InAlP2 in P-4m2, #115, Ba replacing In (Ba_{In}) by r2SCAN meta-GGA => nearest-neighbor Ba-P distance (charge state +1) 2.91 Å, barium displacement from the lattice site in the +1 charge state 0.91 Å, nearest-neighbor Ba-P distance (charge state 0) 2.88 Å, barium displacement from the lattice site in the 0 charge state 0.69 Å, nearest-neighbor Ba-P distance (charge state -1) 2.92 Å, barium displacement from the lattice site in the -1 charge state 0.40 Å